With HSE06, we obtain for a Zn_Si center in 3C-CSi in F-43m (3C polytype, charge +1, spin 3/2, about Td symmetry, nucleus: Si with 4 C at 1.88 to 1.89 Å, 3.46 Å from the atom with the most spin, mean of 12 alike) a net spin on the atom (in its Voronoi cell) of -0.001 electrons, a net s spin on the atom (in its PAW sphere) of -0.001 electrons, a net p spin on the atom (in its PAW sphere) of -0.001 electrons and a net d spin on the atom (in its PAW sphere) of 0.001 electrons.